[r²SCAN] c-silicon, complex of Zn at a substitutional site and As at a substitutional site, charge state -1 (remark: such values missed their lab check; one k-point can split like atoms by about 0.3 eV; the frozen core may make Si's shifts 10 to 20% too large): Si 2p ΔBE (initial state, defective minus perfect crystal, 3-atom average at 2.9 Å from the defect center) = -0.99 eV, Si 2p ΔBE (initial state, defective minus perfect crystal, 3-atom average at 3.0 Å from the defect center) = 0.16 eV, initial-state ΔE_B(Si 2p) w.r.t. perfect crystal (avg. of 2 atoms at r = 4.0 Å from defect center, lower-valued of 2 site types at this r) = -0.39 eV, average initial-state Si 2p core-level shift (CLS, binding-energy scale) from pristine bulk for 5 atoms in the shell 4.0 Å from the defect center, higher in value of the shell's 2 environments = -0.18 eV, Si 2p ΔBE (initial state, defective minus perfect crystal, 3-atom average at 4.8 Å from the defect center) = -0.41 eV
[r²SCAN] α-quartz silicon dioxide, Li interstitial defect, charge state +1 (remark: such values missed their lab check; the frozen core may make Si's shifts 10 to 20% too large): Si 2p ΔBE (initial state, defective minus perfect crystal, 2-atom average at 2.6 Å from the defect center) = 1.27 eV, Si 2p ΔBE (initial state, defective minus perfect crystal, 2-atom average at 2.9 Å from the defect center) = 1.04 eV, Si 2p ΔBE (initial state, defective minus perfect crystal, 2-atom average at 3.2 Å from the defect center) = 1.02 eV
[r²SCAN] 4H-SiC (P63mc), interstitial B, 4H polytype, charge +1 (remark: such values missed their lab check; the frozen core may make Si's shifts 10 to 20% too large): Si 2p ΔBE (initial state, defective minus perfect crystal, 3-atom average at 2.2 Å from the defect center) = 1.07 eV, Si 2p ΔBE (initial state, defective minus perfect crystal, 3-atom average at 2.3 Å from the defect center) = 0.36 eV, Si 2p ΔBE (initial state, defective minus perfect crystal, 2-atom average at 3.7 Å from the defect center) = 0.86 eV
[r²SCAN] sinoite (disilicon dinitride oxide), complex of a N antisite on the O site and a N antisite on the O site, charge state 0 (remark: such values missed their lab check; the frozen core may make Si's shifts 10 to 20% too large): Si 2p ΔBE (initial state, defective minus perfect crystal, 2-atom average at 1.8 Å from the defect center) = -0.28 eV, Si 2p ΔBE (initial state, defective minus perfect crystal, 2-atom average at 2.6 Å from the defect center) = -0.20 eV, initial-state Si 2p core-level shift ΔE_B with respect to the perfect crystal for the atom at 3.7 Å from the defect centre = -0.32 eV, initial-state Si 2p core-level shift ΔE_B with respect to the perfect crystal for the atom at 3.8 Å from the defect centre = -0.29 eV
[r²SCAN] beta-Si3N4 (P63/m), C on N's site next to interstitial O, charge +1, on the N site with 3 Si at 1.73 Å (remark: such values missed their lab check; the frozen core may make Si's shifts 10 to 20% too large): initial-state Si 2p core-level shift ΔE_B with respect to the perfect crystal for the atom at 2.1 Å from the defect centre = 0.23 eV, initial-state Si 2p core-level shift ΔE_B with respect to the perfect crystal for the atom at 2.2 Å from the defect centre = 0.83 eV, initial-state Si 2p core-level shift ΔE_B with respect to the perfect crystal for the atom at 2.3 Å from the defect centre = 0.32 eV, Si 2p ΔBE (initial state, defective minus perfect crystal, 2-atom average at 3.3 Å from the defect center) = 0.71 eV
[r²SCAN] zinc-blende SiGe (F-43m), complex of a H interstitial defect and a Si vacancy, atomically ordered alloy, defect with charge q = +1 (remark: such values missed their lab check; one k-point can split like atoms by about 0.3 eV; the frozen core may make Si's shifts 10 to 20% too large): Si 2p ΔBE (initial state, defective minus perfect crystal, 3-atom average at 3.6 Å from the defect center) = 0.08 eV, Si 2p ΔBE (initial state, defective minus perfect crystal, 6-atom average at 3.9 Å from the defect center) = 0.25 eV, Si 2p ΔBE (initial state, defective minus perfect crystal, 2-atom average at 4.4 Å from the defect center) = 0.12 eV